Task: estimate the r2SCAN+rVV10 result for the reaction CBr4(g) → CBr3* + Br* (dissociative adsorption) at the two atoms of one dimer (bare As and bare As) on clean GaAs(001)-β2(2×4) (the dimer is a top one, 2.55 nm² cell).
Answer: new C-As bond length in the product 2.00 Å and new Br-As bond length in the product 2.57 Å